Simulation summary

1. reaction Ir(EtCp)(cod)* + O* → Ir(cyclo[C(CHCH3)CHCHCHCH])(cod)* + OH* on Ir(111), cod: 1,5-cyclooctadiene: harmonic transition-state theory on RPBE//rev-vdW-DF2 (remark: an adsorbate's ring lies on the surface, and has nearly left its metal) log10 kb (s⁻¹ per site, unit coverages) at 300 °C -4.5
2. Ti(N(CH3)2)2(NH3)Cl2* → Ti(N(CH3)2)2(NH3)Cl* + Cl* on the TiN (100) surface with an N/Ti termination: harmonic transition-state theory on RPBE//rev-vdW-DF2 (remark: a lower minimum than the products' lies just after the saddle) log10 kb (s⁻¹ per site, unit coverages) at 300 °C 9.3
3. loss of one H atom from adsorbed CH3CH2OH to the Mo(110) surface, leaving CH2CH2OH* and H*, at an iodine precoverage of 5.3 atoms per nm², 1.12 nm² cell: harmonic transition-state theory on rev-vdW-DF2 (remark: this method missed its lab check on clean surfaces' barriers; the barrier may be too high, as the path starts above the reactants' lowest state) log10 kb (s⁻¹ per site, unit coverages) at 300 °C 3.7, log10(sr) at 300 °C, with sr the reactive sticking coefficient without blocking by the layer -7.8
4. reaction HfCp2N* → HfCp2* + N* on Hf/N-terminated HfN(100): harmonic transition-state theory on optB88-vdW//rev-vdW-DF2 (remark: the same calculation in rev-vdW-DF2 missed its lab check on barriers; the barrier may be far too high, as the path may not begin at the reactant's lowest pose) log10 kb (s⁻¹ per site, unit coverages) at 300 °C 8.8
5. Si2H6* + Cl* → SiH3SiH2* + HCl* on the Si-terminated TiSi(210) surface (b < c < a): harmonic transition-state theory on optB88-vdW//rev-vdW-DF2 (remark: the same calculation in rev-vdW-DF2 missed its lab check on barriers; only an estimate, as no saddle converged) log10 kb (s⁻¹ per site, unit coverages) at 300 °C 10.2
6. formation of NO* and N* from N2O* on the Rh(111) slab with Cp preadsorbed at a surface density of 1.9 nm⁻², 1.57 nm² cell: harmonic transition-state theory on RPBE//rev-vdW-DF2 log10 kb (s⁻¹ per site, unit coverages) at 300 °C -3.0, log10(sr) at 300 °C, with sr the reactive sticking coefficient without blocking by the layer -6.6
7. elementary step *SiBr3N(CH3)2 → *SiBr2N(CH3)2 + *Br over Sc/Si-terminated ScSi(010) (lattice parameters ordered c < a < b): harmonic transition-state theory on rev-vdW-DF2 (remark: this method missed its lab check on barriers; it probably has a faster way to split; no saddle, as the path falls straight to the products; a reactant or product has no intact minimum; further bonds break past the saddle) log10 kb (s⁻¹ per site, unit coverages) at 300 °C -9.2
8. dissociation of adsorbed H2 into 2 adsorbed H on Al-terminated Al3Ti(110) precovered with Cl at 11.4 atoms/nm², 1.4 nm² cell: harmonic transition-state theory on optB88-vdW//rev-vdW-DF2 (remark: the same calculation in rev-vdW-DF2 missed its lab check on clean surfaces' barriers; the surface itself rearranges; the layer rearranges into a lower form than its reference; an adsorbed state may be short-lived; the layer has a lower arrangement that the search missed; the barrier may be far too high, as the path may not begin at the reactant's lowest pose; may include a further rebuilding of the surface; a lower path may have been missed; DFT didn't follow the whole path) log10 kb (s⁻¹ per site, unit coverages) at 300 °C 2.9
9. SiBr3CH3_ads → SiBr2CH3_ads + Br_ads on silicon-terminated Mo5Si3(110): harmonic transition-state theory on RPBE//rev-vdW-DF2 (remark: DFT didn't follow the whole path) log10 kb (s⁻¹ per site, unit coverages) at 300 °C -2.4, log10 of the probability of reaction per surface impingement from the gas at 300 °C -14.5
10. the reaction TaHCp2* → TaCp2* + H* on N-terminated ε-TaN(10-11): harmonic transition-state theory on optB88-vdW//rev-vdW-DF2 (remark: the same calculation in rev-vdW-DF2 missed its lab check on barriers) log10 kb (s⁻¹ per site, unit coverages) at 300 °C 6.7
11. reaction Cu(Cp)* + O* → Cu(cyclo[CCHCHCHCH])* + OH* on Cu(111): harmonic transition-state theory on RPBE//rev-vdW-DF2 (remark: an adsorbate's ring lies on the surface, and has nearly left its metal) log10 kb (s⁻¹ per site, unit coverages) at 300 °C 8.2
12. splitting of adsorbed SiHI2 into adsorbed SiI2 and one hydrogen adatom on Si-terminated Mo3Si(110) with silicon predeposited at an areal density of 11.8 atoms/nm², 1.35 nm² cell: harmonic transition-state theory on r2SCAN+rVV10//rev-vdW-DF2 (remark: the same calculation in rev-vdW-DF2 missed its lab check on clean surfaces' barriers; the surface itself rearranges; an adsorbed state may be short-lived) log10 kb (s⁻¹ per site, unit coverages) at 300 °C 3.5
13. the reaction Co(tmeda)(CH3)Cl* + H* → Co(tmeda)Cl* + CH4* on Co(0001), tmeda: tetramethylethylenediamine: harmonic transition-state theory on optB88-vdW//rev-vdW-DF2 (remark: the same calculation in rev-vdW-DF2 missed its lab check on barriers; a pose with a barely broken bond is lower; the barrier may be far too high, as the path may not begin at the reactant's lowest pose; only an estimate, as no saddle converged; further bonds break past the saddle) log10 kb (s⁻¹ per site, unit coverages) at 300 °C -8.1
14. dissociation step Mo(NH3)(PF3)(ad) → Mo(PF3)(ad) + NH3(ad) on β-Mo2N(001) with mixed Mo/N termination: harmonic transition-state theory on rev-vdW-DF2 (remark: this method missed its lab check on barriers; the program warned about an electronic state) log10 kb (s⁻¹ per site, unit coverages) at 300 °C 6.0
15. SiH2I2* → SiHI2* + H* on the Si-terminated tetragonal MoSi2(112) surface with 4.0 N(CH3)2/nm² preadsorbed, 1.24 nm² cell: harmonic transition-state theory on optB88-vdW//rev-vdW-DF2 (remark: the same calculation in rev-vdW-DF2 missed its lab check on clean surfaces' barriers; the surface itself rearranges) log10 kb (s⁻¹ per site, unit coverages) at 300 °C 3.8
16. scission of Al(CH3)3* into Al(CH3)2* and CH3* on Al-terminated θ CuAl2 (001), precovered with 2.2 1-(dimethylamino)-2-propanolate per nm², 1.83 nm² cell, dmap: 1-dimethylamino-2-propoxide: harmonic transition-state theory on optB88-vdW//rev-vdW-DF2 (remark: the same calculation in rev-vdW-DF2 missed its lab check on clean surfaces' barriers; the surface itself rearranges; the layer rearranges into a higher form than its reference, and a lower one may exist; getting through the layer probably has a higher barrier) log10 kb (s⁻¹ per site, unit coverages) at 300 °C 6.2
17. C2H2* → CHC* + H* on Al-precovered Al/Rh-terminated RhAl(110) (15.8 Al/nm²), 1.01 nm² cell: harmonic transition-state theory on optB88-vdW//rev-vdW-DF2 (remark: the same calculation in rev-vdW-DF2 missed its lab check on clean surfaces' barriers; the surface itself rearranges; an adsorbed state may be short-lived) log10 kb (s⁻¹ per site, unit coverages) at 300 °C 3.4
18. reaction Ni(tmeda)Cl* + Al(CH3)3Cl* → Ni(tmeda)(CH3)Cl* + Al(CH3)2Cl* on Al/Ni-terminated NiAl(110), tmeda: tetramethylethylenediamine: harmonic transition-state theory on RPBE//rev-vdW-DF2 (remark: a bond is so stretched that an adsorbate may be little more than its pieces; only an estimate, as no saddle converged; further bonds break past the saddle) log10 kb (s⁻¹ per site, unit coverages) at 300 °C -0.2
19. reaction Ru(cyclo[CCHCHCHCH])* → Ru* + cyclo[CCHCHCHCH]* on Ru/Si-terminated CsCl-type RuSi(110) precovered with 14.4 Si per nm², 0.97 nm² cell: harmonic transition-state theory on RPBE//rev-vdW-DF2 (remark: the surface itself rearranges; the layer rearranges into a higher form than its reference, and a lower one may exist; only an estimate, as no saddle converged) log10 kb (s⁻¹ per site, unit coverages) at 300 °C -1.3
20. surface reaction Al(CH3CH(CH2)CH3)3F(ads) → Al(CH3CH(CH2)CH3)3(ads) + F(ads) on RuAl(100) with Al termination: harmonic transition-state theory on r2SCAN+rVV10//rev-vdW-DF2 (remark: the same calculation in rev-vdW-DF2 missed its lab check on barriers; only an estimate, as no saddle converged) log10 kb (s⁻¹ per site, unit coverages) at 300 °C 0.9
21. the reaction SiH2Cl2* → SiH2Cl* + Cl* on Si-terminated NbSi2(10-12) precovered with 6.5 Br per nm², 1.53 nm² cell: harmonic transition-state theory on r2SCAN+rVV10//rev-vdW-DF2 (remark: the same calculation in rev-vdW-DF2 missed its lab check on clean surfaces' barriers; the surface itself rearranges; the layer rearranges into a higher form than its reference, and a lower one may exist; only an estimate, as no saddle converged) log10 kb (s⁻¹ per site, unit coverages) at 300 °C 5.2, log10(sr) at 300 °C, with sr the reactive sticking coefficient without blocking by the layer -13.8
22. the reaction Ru(chd)(CO)2* → Ru(chd)(CO)* + CO* on Ru(10-11), chd: 1,3-cyclohexadiene: harmonic transition-state theory on optB88-vdW//rev-vdW-DF2 (remark: the same calculation in rev-vdW-DF2 missed its lab check on barriers; an adsorbate's ring lies on the surface, and has nearly left its metal; no saddle was found on the path) log10 kb (s⁻¹ per site, unit coverages) at 300 °C 7.4
23. the reaction SiCl3I* → SiCl3* + I* on Si/Ti-terminated C54-TiSi2(131) (axes a < b < c): harmonic transition-state theory on r2SCAN+rVV10//rev-vdW-DF2 (remark: the same calculation in rev-vdW-DF2 missed its lab check on barriers; it probably has a faster way to split) log10 kb (s⁻¹ per site, unit coverages) at 300 °C -0.3, log10 of the probability of reaction per surface impingement from the gas at 300 °C 0.0
24. reaction Al(CH3)* → Al* + CH3* on Al/Ir-terminated IrAl(110) precovered with 9.8 Al per nm², 1.02 nm² cell: harmonic transition-state theory on RPBE//rev-vdW-DF2 (remark: the search may have missed a lower arrangement of the layer) log10 kb (s⁻¹ per site, unit coverages) at 300 °C 6.2
25. Si2H6* → 2 SiH3* reaction on silicon-terminated NiSi2(111) carrying a 1.7 nm⁻² PF3 precoverage, 1.15 nm² cell: harmonic transition-state theory on rev-vdW-DF2 (remark: this method missed its lab check on clean surfaces' barriers; an adsorbed state may be short-lived; only an estimate, as no saddle converged) log10 kb (s⁻¹ per site, unit coverages) at 300 °C -4.5
26. breakdown of Al(C2H5)3I already adsorbed on Al/Sc-terminated Al3Sc(111) into Al(C2H5)2I* and C2H5*: harmonic transition-state theory on rev-vdW-DF2 (remark: this method missed its lab check on barriers; an adsorbate has partly split; the barrier may be far too high, as the top wasn't joined to the reactant; no saddle, as the path falls straight to the products) log10 kb (s⁻¹ per site, unit coverages) at 300 °C 2.0
27. the reaction AlCpI2* → AlI2* + (Cp)* on Al-terminated Ni2Al3(10-11): harmonic transition-state theory on r2SCAN+rVV10//rev-vdW-DF2 (remark: the same calculation in rev-vdW-DF2 missed its lab check on barriers) log10 kb (s⁻¹ per site, unit coverages) at 300 °C 7.3, log10 of the probability of reaction per surface impingement from the gas at 300 °C 0.0
28. cleavage of SiH2Cl2* into SiHCl2* and H* on the (100) face of Co/Si-terminated CoSi predosed with 2.6 acac per square nanometre, 1.56 nm² cell, acac: acetylacetonate: harmonic transition-state theory on optB88-vdW//rev-vdW-DF2 (remark: the same calculation in rev-vdW-DF2 missed its lab check on clean surfaces' barriers) log10 kb (s⁻¹ per site, unit coverages) at 300 °C 3.4
29. step in which adsorbed W(C2H5)Br4 and adsorbed H react to give adsorbed WBr4 and adsorbed C2H6 on W(110): harmonic transition-state theory on r2SCAN+rVV10//rev-vdW-DF2 (remark: the same calculation in rev-vdW-DF2 missed its lab check on barriers; only an estimate, as no saddle converged; a reactant or product has no intact minimum) log10 kb (s⁻¹ per site, unit coverages) at 300 °C -0.7
30. reaction Pt(CH3)3(Cp)* + O* → Pt(cyclo[CCHCHCHCH])(CH3)3* + OH* on Pt(111): harmonic transition-state theory on RPBE//rev-vdW-DF2 (remark: an adsorbate's ring lies on the surface, and has nearly left its metal; a pose with a barely broken bond is lower) log10 kb (s⁻¹ per site, unit coverages) at 300 °C 2.5
31. OH* → H* + O* on Si/Ti-terminated Ti5Si3(0001): harmonic transition-state theory on optB88-vdW//rev-vdW-DF2 (remark: the same calculation in rev-vdW-DF2 missed its lab check on barriers; the program warned about an electronic state; an adsorbed atom has sunk below the surface) log10 kb (s⁻¹ per site, unit coverages) at 300 °C -13.4
32. the reaction Al(CH3)3* → Al(CH3)2* + CH3* on Al-terminated Al3Ta(110) precovered with 17.9 Ta per nm², 1.4 nm² cell: harmonic transition-state theory on r2SCAN+rVV10//rev-vdW-DF2 (remark: the same calculation in rev-vdW-DF2 missed its lab check on clean surfaces' barriers; no saddle, as the path falls straight to the products) log10 kb (s⁻¹ per site, unit coverages) at 300 °C 1.6, log10 of the probability of reaction per surface impingement from the gas at 300 °C 0.0